PbSb2Te4 (R-3m), holes
functional: r2SCAN with spin–orbit coupling
remark: The undoped crystal's own electrons and holes change the coefficient by 10 μV/K or more up to 10¹⁸ per cm³ at 300 K, up to 10¹⁹ at 600 K and up to 10²⁰ at 900 K, and the second set's often at heavier doping and lower temperature too. Those values hang on the gap, and on giving electrons and holes the same relaxation time. r2SCAN can close a real gap. HSE06 gives these bands a gap of 0.12 eV
highest power factor over relaxation time (900 K): 63 ×10¹⁰ W/(m K² s)

TiF2 (Pc)
functional: r2SCAN+U+rVV10
net magnetic moment: 0.0 μB/atom